Computed values

Q: What does DFT (PBEsol) give for the (110) surface of ScNi2Zn (P4/mmm) (11.0 Å film)?
A: The density of states within about 0.2 eV of the Fermi energy is 0.469 states/eV per atom.

Q: What does DFT (r2SCAN) give for Mo-site vanadium (site 1 of 2) in Mo2 O9 Zn3 (P2$_1$/m) (substitution level 1/4) (remark: doubtful: a label or description may not fit the structure that was computed)?
A: The calculated maximum gap around the Fermi energy is 2.995 eV.